First-principles data

Zr3HfS8 (#115) by DFT-PBE => conduction-band effective mass 0.18 m0
Al3YLa2O9 (#123) by DFT-PBE => enthalpy of formation -3.23 eV atom⁻¹
titanium orthosilicate (#216), pressure: 3 GPa by DFT-PBEsol (remark: doubtful) => mh* (harmonic average over directions) 1.614 m0
Mo3WO12 (#6), (001) in-plane biaxial strain of +1.5% by rev-vdW-DF2 => conduction-band effective mass 1.09 m0
Sc2InGaSe6 (R3), +2% biaxial strain in the (0001) plane, other dimensions held by DFT-PBEsol => average distance from each atom to its closest neighbor 2.659 Å, minimum first-shell coordination distance d_min of Se 2.635 Å, maximum first-shell bond length around selenium 2.846 Å
ScGaO3 (R32), on the lattice of InGaO3 by DFT (LDA) => theoretical electronic band gap 3.49 eV
Ni2ZnO4 spinel, (111) in-plane biaxial strain of -2% by CHGNet 0.3.0 (machine-learned potential) => atomic volume 10.1 Å³/atom
AsNbSe4 (#65) by DFT-PBE => enthalpy of formation -0.25 eV atom⁻¹
GaInSc2O6 (#1), ordering with P1 symmetry, 57% of pairs unlike by DFT-PBE => atomic volume 12.5 Å³/atom
antifluorite Be2Si by DFT-r2SCAN => D_calc 2.077 g/cm3, average distance from each atom to its closest neighbor 2.288 Å, a-axis length 5.283 Å, average distance from the Si site to its 8 nearest neighbors 2.288 Å
Li2NaRbCl6 (#25), pressure: 3 GPa by DFT-PBEsol (remark: doubtful) => length of lattice vector b 9.602 Å
Ti2NbHfO8 (#8) by SevenNet-l3i5 (machine-learned potential) => atomic volume 13.4 Å³/atom
Si2TeS3 (#5) by PBE0 => theoretical electronic band gap 3.66 eV
SnCa (#63), +2% uniaxial deformation along [001] by DFT-PBE => maximum first-shell bond length around calcium 3.808 Å, mean strain normal to the load axis -0.494 %
AlNbTiC (#164), ordering with P-3m1 symmetry, 0% of pairs unlike by DFT-r2SCAN => a-axis length 3.079 Å, length of lattice vector c 13.86 Å, D_calc 5.249 g/cm3, average distance from each atom to its closest neighbor 2.329 Å
Si5Ge3 (P-43m), -1.5% uniaxial strain along [110] by SevenNet-0 (machine-learned potential) (remark: without LO-TO splitting) => highest-frequency Γ mode without LO–TO splitting 371 1/cm
Zr3Hf2C5 (#166), +1% (10-10) biaxial strain, out-of-plane dimension fixed by RPBE => density of states within about 0.2 eV of the Fermi energy 0.148 states/eV per atom
TaLiS2 (P63/mmc) by DFT-PBE => D_calc 5.556 g/cm3, average distance from each atom to its closest neighbor 2.317 Å, a-axis length 3.378 Å, length of lattice vector c 15.25 Å, average distance from the Li site to its 2 nearest neighbors 2.259 Å
Al2Ti4CN (#164) by DFT-PBEsol => atomic volume 13.3 Å³/atom
SnSeTe (P-3m1) by PBE+rVV10L => atomic volume 29.3 Å³/atom
wurtzite cadmium telluride (#186) by DFT-PBE => D_calc 5.492 g/cm3, average distance from each atom to its closest neighbor 2.866 Å, a-axis length 4.676 Å, length of lattice vector c 7.665 Å, average distance from the Cd site to its 4 nearest neighbors 2.867 Å [observed: density = 5.9 g/cm³ (wurtzite, 300 K), a = 4.57, c = 7.47 Å (hexagonal)]
GeSi2O6 (#5), -2.4% uniaxial deformation along [100] by rigid-ion Morse (force field) => atomic volume 13.5 Å³/atom
BaCaVO4 (I4mm), +3% biaxial strain in the (100) plane, other dimensions held by DFT-PBEsol => magnetic moment per atom 0.11 Bohr magnetons per atom
lithium niobate (#12) by DFT-PBE => minimum first-shell coordination distance d_min of O 1.950 Å, maximum first-shell bond length around oxygen 2.083 Å
Zr2YNaO6 (#38), pressure: 3 GPa by PET-OMat-S (machine-learned potential) => atomic volume 13.9 Å³/atom
SnGeN2 (#46), (001) in-plane biaxial strain of +1.5% by PW91 => conduction-band effective mass 0.29 m0
rock salt magnesium oxide, pressure: 6 GPa by DFT-PBE => conduction-band effective mass 0.35 m0
TiCrC2 (R-3m) by PET-OMat-S (machine-learned potential) => atomic volume 9.3 Å³/atom
PtHg2 (P4/mmm), +3% uniaxial strain along [110], other dimensions held by DFT-PBEsol => lowest zone-center optical phonon frequency (negative if imaginary) 50.89 1/cm
Cu2Cs2Cl3Br3 (#8) by SCAN => magnetic moment per atom 0.20 Bohr magnetons per atom
Sn4C3Ge (#156) by MACE-MPA-0 (machine-learned potential) (remark: doubtful: it includes the strain energy of another functional's geometry) => enthalpy of formation 0.69 eV atom⁻¹
Ge3Si7 (#8), (100) in-plane biaxial strain of +2% by Tersoff (force field) => atomic volume 21.3 Å³/atom